A random alloy of Ta2V0.25Fe0.75O6 [P42/mnm] was studied in r2SCAN+U, where its average sphere-integrated spin moment magnitude per Fe atom equals 3.49 μ_B and its average sphere-integrated spin moment magnitude per V atom equals 2.15 μ_B. A random alloy of Gd0.25La1.75CuO4 [I4/mmm] was studied in r2SCAN, where its average sphere-integrated spin moment magnitude per Gd atom equals 6.85 μ_B and its average sphere-integrated spin moment magnitude per Cu atom equals 0.48 μ_B. The random-alloy phase of Cu2Hg0.25Mn0.75GeS4 [Pmn21] was studied in r2SCAN, where its average sphere-integrated spin moment magnitude per Mn atom equals 4.16 μ_B. The random-alloy phase of GdFe0.75Ni0.25O3 [Pnma] was studied in r2SCAN+U, where its average sphere-integrated spin moment magnitude per Gd atom equals 6.86 μ_B, its average sphere-integrated spin moment magnitude per Fe atom equals 3.85 μ_B and its average sphere-integrated spin moment magnitude per Ni atom equals 1.04 μ_B. Within r2SCAN, a random alloy of Ni0.492Ir0.508 [Fm-3m] is found to have an average sphere-integrated spin moment magnitude per Ir atom of 0.27 μ_B and an average sphere-integrated spin moment magnitude per Ni atom of 0.72 μ_B. A random alloy of Nb0.25Gd0.75B2 [P6/mmm] was studied in r2SCAN, where its average sphere-integrated spin moment magnitude per Gd atom equals 7.01 μ_B and its average sphere-integrated spin moment magnitude per Nb atom equals 0.11 μ_B. Within r2SCAN+U, the random-alloy phase of Y0.75Gd0.25VO3 [Pnma] is found to have an average sphere-integrated spin moment magnitude per Gd atom of 6.83 μ_B and an average sphere-integrated spin moment magnitude per V atom of 1.52 μ_B. A random alloy of Al0.5Mn0.5B2 [P6/mmm] was studied in r2SCAN, where its average sphere-integrated spin moment magnitude per Mn atom equals 3.21 μ_B. Within r2SCAN+rVV10, the random-alloy phase of Ti0.75Sc0.25Te [P63/mmc] is found to have an average sphere-integrated spin moment magnitude per Sc atom of 0.09 μ_B and an average sphere-integrated spin moment magnitude per Ti atom of 1.24 μ_B. The random-alloy phase of SrRu0.75Mo0.25O3 [Pm-3m] was studied in r2SCAN+U, where its average sphere-integrated spin moment magnitude per Ru atom equals 0.96 μ_B, its average sphere-integrated spin moment magnitude per Mo atom equals 0.47 μ_B and its average sphere-integrated spin moment magnitude per O atom equals 0.11 μ_B. The random-alloy phase of Hf0.25Ti0.75CuSn [P63mc] was studied in r2SCAN, where its average sphere-integrated spin moment magnitude per Ti atom equals 0.36 μ_B. Within r2SCAN+U, a random alloy of LaV0.75Ti0.25O3 [Pnma] is found to have an average sphere-integrated spin moment magnitude per Ti atom of 0.07 μ_B and an average sphere-integrated spin moment magnitude per V atom of 1.66 μ_B.